Formula & Space group & System & Functional & Remark & Result \\
\hline
wurtzite BeO & P6$_{3}$mc & H in an interstitial position (H$_{i}$), net spin 1 μB at charge 0 and 0 μB at charge -1 & DD-r2SCAN & one charge is never the lowest (negative U); such values missed their lab check & reorganisation energy λ for q = 0, starting at the q = -1 equilibrium geometry 2.68 eV; Huang–Rhys factor in charge state 0, starting from the geometry of charge state -1 27; ħω_eff, charge state q = 0, along the 0/-1 configuration coordinate 95 meV; reorganisation energy λ for q = -1, starting at the q = 0 equilibrium geometry 2.71 eV; Huang–Rhys factor in charge state -1, starting from the geometry of charge state 0 26; ħω_eff, charge state q = -1, along the 0/-1 configuration coordinate 100 meV \\
monoclinic ZrO$_{2}$ & - & substitutional As impurity at the O site (AsO), on the O site with 4 Zr neighbours at a mean 2.21 Å, net spin 0 μB at charge +5 and 1 μB at charge +4, in a metastable form at charge +5 & DFT-HSE06 & it has rearranged away from the named sites; one charge is never the lowest (negative U); an unsure charge correction; such values missed their lab check & reorganisation energy λ for q = +5, starting at the q = +4 equilibrium geometry 1.63 eV; reorganisation energy λ for q = +4, starting at the q = +5 equilibrium geometry 2.66 eV \\
ordered Hf$_{0.5}$Zr$_{0.5}$O$_{2}$ & Pc & C–H defect pair (C$_{O}$–H$_{i}$), on the O site with 1 Hf + 2 Zr neighbours at a mean 2.11 Å, net spin 0 μB at charge +1 and 1 μB at charge 0 & DD-r2SCAN & a lower electronic state was found; one charge is never the lowest (negative U); from an extrapolated curve; such values missed their lab check & reorganisation energy λ for q = 0, starting at the q = +1 equilibrium geometry 3.15 eV \\
InGaZnO4 & P2/m & Al on Ga's site next to interstitial O, with its cations ordered, net spin 1 μB at charge +1 and 0 μB at charge 0 & DFT-HSE06 & from an extrapolated curve; such values missed their lab check & reorganisation energy λ for q = +1, starting at the q = 0 equilibrium geometry 1.19 eV; Huang–Rhys factor in charge state +1, starting from the geometry of charge state 0 34 \\
rutile TiO$_{2}$ & P4$_{2}$/mnm & substitutional Ni impurity at the Ti site (NiTi), net spin 0 μB at charge 0 and 1 μB at charge -1 & DFT-HSE06 & the same atoms are lower as another defect; the spin is unsure; a lower electronic state was found; depends on the cell's size; such values missed their lab check & reorganisation energy λ for q = 0, starting at the q = -1 equilibrium geometry 1.03 eV; Huang–Rhys factor in charge state 0, starting from the geometry of charge state -1 30; ħω_eff, charge state q = 0, along the 0/-1 configuration coordinate 28 meV; reorganisation energy λ for q = -1, starting at the q = 0 equilibrium geometry 1.08 eV; Huang–Rhys factor in charge state -1, starting from the geometry of charge state 0 30; ħω_eff, charge state q = -1, along the 0/-1 configuration coordinate 30 meV \\
wurtzite GaN & P63mc & P on N's site next to interstitial Ga, net spin 1 μB at charge +2 and 0 μB at charge +1 & HISS & one charge is never the lowest (negative U); such values missed their lab check & reorganisation energy λ for q = +2, starting at the q = +1 equilibrium geometry 0.95 eV; Huang–Rhys factor in charge state +2, starting from the geometry of charge state +1 41; ħω_eff, charge state q = +2, along the +2/+1 configuration coordinate 20 meV; reorganisation energy λ for q = +1, starting at the q = +2 equilibrium geometry 0.94 eV; Huang–Rhys factor in charge state +1, starting from the geometry of charge state +2 34; ħω_eff, charge state q = +1, along the +2/+1 configuration coordinate 25 meV \\
wurtzite ZnO & P6$_{3}$mc & In–vacancy defect pair (InZn–VZn), net spin 2 μB at charge +1 and 1 μB at charge 0 & DFT-HSE06 & such values missed their lab check & reorganisation energy λ for q = +1, starting at the q = 0 equilibrium geometry 0.63 eV; Huang–Rhys factor in charge state +1, starting from the geometry of charge state 0 20; ħω_eff, charge state q = +1, along the +1/0 configuration coordinate 25 meV; reorganisation energy λ for q = 0, starting at the q = +1 equilibrium geometry 0.76 eV; Huang–Rhys factor in charge state 0, starting from the geometry of charge state +1 21; ħω_eff, charge state q = 0, along the +1/0 configuration coordinate 30 meV \\
alpha-quartz SiO$_{2}$ & - & P–O defect pair (P$_{Si}$–O$_{i}$), net spin 0 μB at charge +1 and 1 μB at charge 0, in a metastable form at charge 0 & DFT-r2SCAN & from an extrapolated curve; such values missed their lab check & reorganisation energy λ for q = +1, starting at the q = 0 equilibrium geometry 2.76 eV; reorganisation energy λ for q = 0, starting at the q = +1 equilibrium geometry 4.68 eV \\